SiO2 (amorphous, surface OH: 4.1 nm⁻²), band of the symmetric C-H stretch of CH3 bonded to Si (2 modes per cell) at the reacting site after the step O-H* + SiMe3(NEt2) → O-SiMe2(NEt2)* + CH4, 1.5 nm² cell by r2SCAN+rVV10 (remark: not checked against measurements; one small patch, and a learned potential made the glass; the product may have lower forms) -> infrared intensity I⊥ (per cell, field perpendicular to the surface plane) 0.6 km/mol